First-principles data

Task: estimate the PET-OMat-S (machine-learned potential) result for CoPt3Al4 in R3 (at 3 GPa).
Answer: lowest Γ-point phonon frequency excluding acoustic modes (imaginary reported as negative) 95.90 cm⁻¹

Q: What does DFT-HSE06 give for V2WMo in Fm-3m (on the lattice of Ta2WMo)?
A: The lowest Γ-point phonon frequency excluding acoustic modes (imaginary reported as negative) is 135.6 cm⁻¹.

Task: estimate the PET-MAD-S 1.6 (machine-learned potential) result for MoSi2-type Zr2Pd in I4/mmm (+3% shear strain between [110] and [001]).
Answer: lowest Γ-point phonon frequency excluding acoustic modes (imaginary reported as negative) 104.9 cm⁻¹

Task: estimate the DFT-r2SCAN result for Sc2Te in I4/mmm (-3% biaxial strain in the (001) plane).
Answer: lowest Γ-point phonon frequency excluding acoustic modes (imaginary reported as negative) 93.25 cm⁻¹